First-principles data

Q: What does PBE give for intermetallic Y2RhZn (P4/mmm, tetragonal) ((001) in-plane biaxial strain of +3%, no out-of-plane cell relaxation) (remark: without LO-TO splitting)?
A: The top zone-centre optical mode is 173 1/cm.

Q: What does PET-MAD-S 1.6 (machine-learned potential) give for AgKSiF6 (F-43m, cubic) (remark: without LO-TO splitting)?
A: The top zone-centre optical mode is 700 1/cm.

Q: What does LDA give for C15 Rh2Sr (remark: without LO-TO splitting)?
A: The top zone-centre optical mode is 248 1/cm.

Task: estimate the PET-OMat-S (machine-learned potential) result for tungsten molybdenum silicide (W2MoSi6) (C222, orthorhombic) ((010) in-plane biaxial strain of -3.6%, no out-of-plane cell relaxation) (remark: without LO-TO splitting).
Answer: top zone-centre optical mode 481 1/cm